With DFT (r2SCAN), we obtain for LiAg3In2Cl6 (space group C2) a mean distance from Li to its 5 nearest neighbours of 2.519 Å and a mean distance from Ag to its 5 nearest neighbours of 2.687 Å.